Relaxed structures from a DFT study of As on Al's site at the As core of the 90° Shockley partial in AlAs (F-43m)

They can include metastable forms and reference structures, such as a clean host or a free molecule. Learned potentials proposed many of the starting structures, and made any amorphous part.

The defect in the dipole's cell (Al287As289, charge +2), relaxed in r2SCAN:
576
Lattice="19.6482 -19.728 0.0167 22.0094 19.728 -0.0284 0 0 16.0645" pbc="T T T"
As 20.445 -16.858 0.039
Al 22.739 -16.024 0.038
As 15.683 -13.566 0.033
As 22.632 -13.567 0.022
Al 18.008 -12.741 0.029
Al 24.916 -12.704 0.009
As 10.994 -10.298 0.04
As 17.977 -10.276 0.017
Al 13.325 -9.453 0.016
Al 20.3 -9.456 0.01
As 20.336 -6.992 0.001
Al 29.504 -6.251 -0.001
Al 15.715 -6.168 0.003
Al 8.62 -6.138 0.028
As 8.538 -3.67 0.032
As 36.235 -3.749 0.002
Al 3.822 -2.869 0.032
As 38.175 -0.427 0.042
Al 1.116 0.415 0.049
As 35.477 2.817 0.022
As 7.641 2.885 0.001
Al 37.794 3.701 0.015
As 30.655 6.098 0.035
As 16.743 6.199 -0.005
As 23.635 6.174 -0.011
Al 32.998 6.934 0.029
Al 19.046 7.012 -0.011
Al 25.968 6.986 -0.003
As 19.061 9.464 -0.004
As 26.003 9.451 0
Al 14.458 10.232 0.011
Al 21.366 10.29 -0.007
Al 28.331 10.272 0.016
As 14.422 12.672 0.046
As 21.323 12.75 -0.004
As 28.308 12.742 0.005
Al 16.7 13.527 -0.007
Al 23.633 13.567 -0.002
As 23.519 16.026 -0.004
Al 18.853 16.845 0.004
Al 31.824 -3.079 0.142
As 3.459 -0.421 0.105
Al 7.997 0.427 0.077
Al 30.639 3.614 0.072
Al 14.072 0.639 0.161
As 32.23 -0.691 0.484
Al 11.526 0.646 1.536
As 34.365 -0.491 1.804
As 12.254 -3.61 1.878
As 28.785 -0.483 1.926
Al 24.371 0.426 1.914
As 10.968 2.983 1.942
As 16.993 -16.843 2.041
Al 19.308 -16.016 2.047
As 19.18 -13.561 2.035
As 26.067 -13.525 2
Al 14.481 -12.787 2.042
Al 21.49 -12.738 2.029
As 14.477 -10.301 2.03
As 21.45 -10.28 2.017
As 28.333 -10.272 1.991
Al 16.812 -9.464 2.027
Al 23.754 -9.45 2.012
Al 30.647 -9.518 1.998
Al 9.829 -9.426 2.045
As 30.631 -7.092 1.994
As 16.855 -6.99 2.023
As 23.778 -6.995 2.002
As 9.841 -6.929 2.034
Al 19.193 -6.17 2.011
Al 26.085 -6.189 1.994
Al 12.189 -6.102 1.967
As 5.044 -3.674 2.044
As 19.327 -3.704 2.008
As 26.172 -3.729 1.983
Al 14.679 -2.857 1.979
Al 21.668 -2.863 1.99
Al 28.476 -2.941 1.985
Al 35.042 -2.881 1.963
As 15.19 -0.428 2.043
As 22.013 -0.411 1.968
Al 17.507 0.426 1.994
Al 39.345 0.44 2.01
As 4.238 2.866 2.023
As 17.755 2.877 1.995
As 24.69 2.876 1.975
Al 34.202 3.503 2.032
Al 20.07 3.716 1.991
Al 27.061 3.673 1.982
Al 6.491 3.762 1.985
Al 13.241 3.829 1.998
As 34.163 6.024 2.037
As 27.14 6.143 1.999
As 20.173 6.173 1.996
As 13.298 6.252 2
Al 29.487 6.948 2.042
Al 8.708 7.023 1.96
Al 15.61 7.008 2.005
Al 22.488 7.006 1.997
As 15.614 9.447 2.016
As 29.515 9.435 2.024
As 22.522 9.467 2.001
Al 17.907 10.277 2.003
Al 24.842 10.29 2.006
As 17.864 12.732 1.998
As 24.815 12.755 2.008
Al 20.157 13.562 2.004
Al 27.137 13.587 2.015
As 20.04 16.023 2
Al 22.333 16.849 2.004
As 22.016 19.306 2.03
Al 32.919 -6.296 2.088
Al 7.367 -2.803 2.072
Al 4.672 0.425 2.078
As 31.766 2.736 2.118
As 32.847 -3.87 2.189
As 7.068 -0.347 2.196
Al 31.059 0.355 2.342
As 11.82 -0.424 3.741
Al 11.181 -2.812 3.941
Al 27.681 0.412 3.886
As 35.948 0.361 3.878
As 15.692 -13.575 4.05
As 22.638 -13.569 4.037
Al 18.019 -12.742 4.043
Al 24.931 -12.737 4.025
As 10.994 -10.298 4.045
As 17.983 -10.281 4.031
As 24.886 -10.288 4.017
Al 20.304 -9.458 4.025
Al 27.186 -9.488 4.003
Al 13.317 -9.426 4.027
As 27.181 -7.052 4.002
As 20.339 -6.997 4.016
As 13.34 -6.933 4.004
Al 29.496 -6.335 4.001
Al 22.655 -6.164 4.009
Al 15.696 -6.141 4.025
Al 8.684 -6.036 4.045
As 29.481 -3.918 3.977
As 15.797 -3.664 4.026
As 22.775 -3.704 3.999
As 36.267 -3.687 3.956
Al 3.809 -2.874 4.044
Al 18.183 -2.865 4.01
Al 25.093 -2.879 3.99
As 18.539 -0.415 4.038
As 25.378 -0.423 3.966
Al 1.167 0.428 4.04
Al 14.09 0.429 4.042
Al 20.897 0.428 3.996
As 28.209 2.834 4.014
As 14.333 2.884 3.972
As 21.196 2.879 3.996
As 7.566 3.011 4.019
Al 16.635 3.712 3.999
Al 23.534 3.713 3.986
Al 37.872 3.698 4.037
Al 9.845 3.82 3.983
As 16.726 6.163 4.008
As 23.644 6.176 3.999
As 9.86 6.253 3.963
Al 32.994 6.935 4.026
Al 12.157 7.042 4.003
Al 19.031 6.993 4.003
Al 25.977 6.998 4.003
As 19.054 9.448 4.004
As 12.156 9.473 4.004
As 26.022 9.471 4.01
Al 14.471 10.237 4.028
Al 21.36 10.28 4.009
Al 28.354 10.307 4.023
As 21.32 12.739 4.01
As 28.361 12.797 4.017
Al 16.717 13.563 3.995
Al 23.629 13.56 4.014
As 23.512 16.02 4.012
Al 18.903 16.848 4.019
As 20.459 -16.851 4.058
Al 22.758 -16.023 4.053
As 8.713 -3.513 4.052
As 3.497 -0.417 4.055
As 38.375 -0.388 4.113
As 35.527 2.852 4.077
Al 30.625 3.605 4.108
As 30.65 6.09 4.071
As 14.453 12.674 4.057
Al 31.699 -3.047 4.201
Al 8.05 0.617 4.296
As 31.209 -0.624 4.705
Al 10.376 0.642 5.391
As 28.903 -0.616 5.742
As 34.91 -0.433 5.943
As 10.982 2.962 5.947
As 26.071 -13.518 6.048
Al 21.495 -12.736 6.046
As 14.496 -10.262 6.033
As 21.45 -10.279 6.035
As 28.345 -10.261 6.013
Al 23.755 -9.452 6.022
Al 30.653 -9.483 6.03
Al 16.828 -9.447 6.037
As 16.866 -6.981 6.023
As 23.775 -6.999 6.018
As 30.651 -7.046 6.029
As 9.842 -6.929 6.049
Al 19.201 -6.166 6.022
Al 26.084 -6.207 6.011
Al 12.188 -6.095 6.03
As 26.158 -3.755 6.002
As 5.02 -3.705 6.045
As 19.33 -3.704 6.01
As 12.249 -3.598 6.029
Al 28.469 -3.031 5.973
Al 21.668 -2.865 6.007
Al 35.165 -2.94 5.989
Al 7.331 -2.827 6.048
As 22 -0.413 6.004
Al 24.324 0.444 5.982
As 17.739 2.871 6.01
As 24.67 2.89 6.002
Al 20.062 3.708 6.004
Al 27.028 3.706 5.996
Al 13.255 3.77 5.964
As 34.21 6.15 6.036
As 13.296 6.207 5.995
As 20.169 6.168 6.01
As 27.128 6.168 6.018
Al 8.716 7.027 5.984
Al 15.601 6.997 6.015
Al 22.487 6.997 6.008
As 15.613 9.44 6.033
As 22.518 9.458 6.015
As 29.51 9.451 6.036
Al 17.909 10.271 6.007
Al 24.839 10.277 6.019
As 17.871 12.727 5.996
As 24.806 12.74 6.02
Al 20.168 13.555 6.021
Al 27.127 13.564 6.021
As 20.058 16.016 6.023
Al 22.354 16.851 6.03
As 17.008 -16.832 6.096
Al 19.323 -16.008 6.074
As 19.184 -13.554 6.056
Al 14.525 -12.731 6.055
Al 9.829 -9.426 6.05
Al 32.953 -6.271 6.078
As 32.929 -3.825 6.138
Al 14.657 -2.836 6.057
As 15.007 -0.378 6.148
Al 4.523 0.419 6.109
Al 17.4 0.427 6.051
Al 39.466 0.469 6.111
As 31.949 2.841 6.143
As 4.231 2.874 6.055
Al 34.285 3.687 6.106
Al 6.493 3.766 6.051
Al 29.475 6.97 6.054
As 22.122 19.317 6.053
As 6.813 -0.416 6.154
Al 32.617 0.474 6.379
As 10.354 -0.396 7.71
As 25.536 -0.413 7.922
Al 27.925 0.421 7.863
Al 36.029 0.432 7.948
Al 24.927 -12.692 8.042
As 24.902 -10.245 8.033
Al 13.325 -9.446 8.045
Al 20.306 -9.449 8.043
Al 27.21 -9.445 8.02
As 13.366 -6.969 8.018
As 20.34 -6.986 8.034
As 27.231 -6.993 8.019
Al 15.715 -6.165 8.035
Al 22.659 -6.158 8.026
Al 29.542 -6.209 8.031
As 36.29 -3.775 8.002
As 15.845 -3.701 8.026
As 22.785 -3.693 8.015
As 29.611 -3.744 8.014
Al 18.207 -2.878 8.024
Al 25.109 -2.861 8
Al 10.863 -2.822 7.957
As 18.563 -0.43 8.015
Al 20.888 0.432 8.002
As 7.64 2.887 8.035
As 21.189 2.882 8.014
As 28.238 2.86 7.98
As 14.36 3.034 8.014
Al 23.524 3.722 8.009
Al 9.876 3.797 7.952
Al 16.683 3.76 8.019
As 9.86 6.23 7.987
As 16.744 6.199 8.023
As 23.633 6.179 8.021
Al 12.163 7.006 8.004
Al 19.046 7.015 8.018
Al 25.966 6.99 8.029
Al 32.991 6.958 8.048
As 12.16 9.439 8.009
As 19.06 9.469 8.02
As 26.001 9.455 8.033
Al 14.462 10.237 8.041
Al 21.368 10.285 8.026
Al 28.331 10.274 8.046
As 21.328 12.744 8.031
As 28.307 12.744 8.037
Al 16.727 13.502 8.011
Al 23.639 13.563 8.034
As 23.53 16.022 8.039
Al 18.905 16.831 8.035
As 20.462 -16.851 8.087
Al 22.753 -16.016 8.077
As 22.644 -13.557 8.056
As 15.694 -13.545 8.072
Al 18.021 -12.728 8.065
As 10.991 -10.28 8.063
As 17.983 -10.266 8.05
Al 8.619 -6.136 8.059
As 8.537 -3.668 8.065
Al 3.832 -2.872 8.071
As 38.316 -0.429 8.057
Al 1.177 0.426 8.122
Al 7.994 0.429 8.113
As 35.504 2.848 8.084
Al 30.633 3.629 8.109
Al 37.829 3.729 8.069
As 30.652 6.11 8.061
As 14.435 12.682 8.076
Al 31.931 -3.013 8.207
As 3.502 -0.421 8.154
Al 14.073 0.64 8.193
As 32.509 -0.602 8.68
Al 11.529 0.645 9.565
As 34.783 -0.61 9.781
As 12.253 -3.608 9.91
As 28.826 -0.474 9.917
Al 24.365 0.432 9.944
As 26.07 -13.521 10.034
As 21.454 -10.276 10.049
As 28.338 -10.267 10.023
Al 30.652 -9.515 10.028
Al 23.759 -9.445 10.043
As 30.643 -7.085 10.025
As 23.786 -6.989 10.032
Al 19.194 -6.167 10.043
Al 26.095 -6.181 10.022
Al 12.189 -6.099 9.999
As 19.325 -3.701 10.039
As 26.189 -3.719 10.006
Al 35.152 -3.042 10.03
Al 14.679 -2.856 10.011
Al 21.666 -2.86 10.019
Al 28.498 -2.934 10.009
As 22.01 -0.408 10
Al 17.506 0.428 10.028
As 17.755 2.879 10.027
As 24.687 2.881 10.007
As 10.968 2.981 9.973
Al 20.069 3.72 10.023
Al 27.058 3.679 10.015
Al 6.494 3.765 10.021
Al 13.241 3.828 10.028
As 27.139 6.148 10.031
As 13.298 6.25 10.031
As 20.172 6.178 10.028
Al 8.71 7.026 9.992
Al 15.61 7.004 10.034
Al 22.488 7.007 10.031
As 15.615 9.442 10.044
As 22.521 9.467 10.037
Al 17.911 10.27 10.034
Al 24.842 10.289 10.042
As 17.868 12.722 10.035
As 24.816 12.754 10.046
Al 20.162 13.552 10.041
As 20.049 16.011 10.046
Al 22.338 16.849 10.045
As 16.998 -16.841 10.093
Al 19.31 -16.011 10.09
As 19.184 -13.556 10.071
Al 14.482 -12.765 10.078
Al 21.493 -12.734 10.062
As 14.478 -10.284 10.061
Al 16.814 -9.456 10.06
Al 9.828 -9.421 10.076
As 16.856 -6.984 10.055
As 9.84 -6.925 10.066
Al 32.934 -6.303 10.126
As 5.046 -3.676 10.085
Al 7.369 -2.804 10.109
As 15.19 -0.427 10.075
Al 4.684 0.427 10.134
Al 39.355 0.437 10.086
As 4.243 2.867 10.064
Al 34.199 3.586 10.078
As 34.152 6.079 10.05
Al 29.485 6.955 10.075
As 29.514 9.441 10.055
Al 27.138 13.585 10.051
As 22.027 19.306 10.07
As 32.892 -3.867 10.245
As 7.076 -0.348 10.239
As 31.765 2.78 10.157
Al 31.066 0.406 10.402
As 11.82 -0.423 11.772
Al 27.698 0.409 11.894
As 24.883 -10.291 12.049
Al 27.183 -9.492 12.035
As 27.177 -7.056 12.031
As 20.34 -6.997 12.046
As 13.34 -6.928 12.037
Al 29.492 -6.346 12.032
Al 22.655 -6.164 12.037
As 29.479 -3.93 11.998
As 22.775 -3.703 12.024
Al 18.184 -2.864 12.043
Al 25.093 -2.878 12.009
Al 11.182 -2.813 11.975
As 25.39 -0.422 11.983
As 38.123 -0.423 12.013
Al 20.898 0.429 12.029
Al 35.743 0.417 11.953
As 28.208 2.833 12.042
As 14.333 2.884 12.004
As 21.195 2.881 12.028
Al 16.635 3.711 12.032
Al 23.534 3.714 12.02
Al 9.846 3.815 12.015
As 9.858 6.247 11.994
As 16.725 6.162 12.041
As 23.645 6.177 12.033
Al 12.154 7.034 12.034
Al 19.03 6.993 12.037
Al 25.979 6.997 12.039
As 19.052 9.449 12.043
As 12.15 9.462 12.035
As 26.023 9.469 12.045
Al 21.357 10.28 12.046
Al 18.876 16.851 12.041
As 20.457 -16.856 12.096
Al 22.755 -16.025 12.089
As 15.682 -13.57 12.079
As 22.635 -13.571 12.071
Al 18.009 -12.743 12.075
Al 24.927 -12.739 12.058
As 10.992 -10.287 12.079
As 17.981 -10.281 12.063
Al 20.302 -9.459 12.056
Al 13.317 -9.42 12.062
Al 15.697 -6.138 12.058
Al 8.686 -6.039 12.081
As 36.273 -3.761 12.07
As 15.798 -3.662 12.058
As 8.715 -3.516 12.088
Al 3.803 -2.875 12.083
As 3.48 -0.419 12.099
As 18.54 -0.413 12.072
Al 1.14 0.419 12.095
Al 14.09 0.43 12.075
As 35.458 2.858 12.061
As 7.567 3.008 12.053
Al 37.801 3.698 12.057
As 30.646 6.105 12.104
Al 32.99 6.95 12.065
Al 14.466 10.214 12.059
Al 28.355 10.306 12.059
As 14.447 12.644 12.092
As 21.316 12.739 12.052
As 28.363 12.795 12.053
Al 16.717 13.512 12.052
Al 23.625 13.561 12.051
As 23.506 16.02 12.056
Al 31.693 -3.059 12.242
Al 30.617 3.624 12.155
Al 8.053 0.615 12.337
As 31.168 -0.638 12.698
Al 10.378 0.64 13.426
As 28.881 -0.634 13.762
As 28.334 -10.274 14.045
As 23.764 -7.008 14.047
Al 26.072 -6.217 14.04
As 26.136 -3.765 14.024
As 19.332 -3.705 14.041
Al 28.446 -3.052 13.992
Al 21.671 -2.866 14.036
As 34.783 -0.471 13.974
As 22.009 -0.415 14.033
Al 24.337 0.439 14.008
As 17.739 2.872 14.044
As 24.671 2.886 14.033
As 10.984 2.959 13.98
Al 20.063 3.708 14.037
Al 27.031 3.697 14.032
Al 13.255 3.768 13.997
As 13.295 6.204 14.027
As 20.169 6.167 14.044
Al 8.71 7.017 14.016
Al 15.6 6.992 14.049
Al 22.487 6.996 14.042
As 16.962 -16.857 14.098
Al 19.283 -16.03 14.096
As 19.167 -13.571 14.085
As 26.065 -13.524 14.081
Al 14.513 -12.735 14.085
Al 21.479 -12.748 14.077
As 14.493 -10.264 14.066
As 21.44 -10.289 14.066
Al 23.745 -9.462 14.054
Al 30.643 -9.502 14.062
Al 9.832 -9.431 14.091
Al 16.825 -9.449 14.068
As 30.629 -7.071 14.063
As 16.866 -6.983 14.055
As 9.844 -6.933 14.085
Al 32.933 -6.308 14.107
Al 19.201 -6.167 14.053
Al 12.189 -6.096 14.065
As 5.019 -3.707 14.079
As 12.25 -3.599 14.063
Al 35.098 -2.93 14.058
Al 7.33 -2.829 14.082
Al 14.658 -2.836 14.091
Al 4.516 0.415 14.144
Al 17.401 0.427 14.085
Al 39.26 0.412 14.063
As 4.231 2.871 14.088
Al 34.269 3.683 14.099
Al 6.491 3.761 14.084
As 34.198 6.148 14.072
As 27.132 6.161 14.052
Al 29.477 6.971 14.094
As 15.61 9.432 14.068
As 22.518 9.457 14.05
As 29.511 9.451 14.073
Al 17.906 10.263 14.052
Al 24.838 10.276 14.053
As 17.865 12.715 14.059
As 24.805 12.738 14.054
Al 20.152 13.566 14.056
Al 27.126 13.563 14.055
As 20.027 16.028 14.059
Al 22.321 16.859 14.061
As 21.987 19.316 14.062
As 32.889 -3.879 14.171
As 6.807 -0.419 14.189
As 15.007 -0.378 14.18
As 31.933 2.831 14.164
Al 32.523 0.432 14.393
As 10.357 -0.397 15.743
Al 27.933 0.407 15.91
As 29.526 -3.804 16.042
As 22.782 -3.698 16.047
Al 25.106 -2.868 16.033
Al 10.864 -2.823 15.99
As 18.567 -0.432 16.046
As 25.54 -0.421 15.954
Al 20.894 0.428 16.033
Al 35.813 0.351 16.046
As 28.241 2.847 16.015
As 21.19 2.879 16.046
As 14.359 3.034 16.048
Al 23.526 3.717 16.042
Al 9.877 3.795 15.984
As 9.858 6.227 16.019
Al 12.161 7.003 16.037
As 12.155 9.433 16.042
As 24.886 -10.26 16.065
Al 27.193 -9.467 16.052
As 13.367 -6.974 16.053
As 27.198 -7.022 16.052
Al 22.654 -6.163 16.058
As 15.847 -3.703 16.059
Al 18.21 -2.88 16.056
Al 16.682 3.759 16.054
